At the r2SCAN+rVV10 level, TiTa₂Fe₃ (P4/mmm) (remark: doubtful) shows an electronic DOS in a window of about ±0.4 eV centered on the Fermi energy of 0.653 states/eV per atom, a spin polarization P close to the Fermi level of 42.48 % and a max. atomic spin moment ms of 1.480 μB.

According to HSE06, the point defect Si_N (next to 3 Ga and 1 In) in InGa₃N₂As₂ (R3m) (1/8 substitution) has a computed highest occupied to lowest unoccupied eigenvalue gap of 0.000 eV.